First-principles data

| Formula | System | Functional | Remark | C_Q(⁶⁷Zn) [MHz] |
|---|---|---|---|---|
| low-density amorphous structure of InGaZnO<sub>4</sub> at 5.24 grams per cubic centimetre | Zn atom (bonded to 4 O; 2.97 Å from the defect) at an O vacancy (charge +2; the missing O was bonded to 2 Ga and 1 Zn; nearest metals Ga at 1.8 Å, Ga at 2.0 Å, Zn at 2.3 Å, Zn at 3.0 Å and Zn at 3.7 Å) | LAK on r2SCAN geometries | such values missed their lab check; a learned potential made the glass; includes a lasting rearrangement of the glass | 43.3 |